polar Pca2₁ phase of ZrO2 with 3.12 cat.% La and 3.12 cat.% V, zero stress, single Zr30LaVO64 SQS cell, homogeneous polarization switching with polar and spacer layers interchanged
functional: r2SCAN+rVV10
mean anion displacement relative to the cations: 0.519 Å
effective charge per anion over the polarisation reversal path: -1.95 e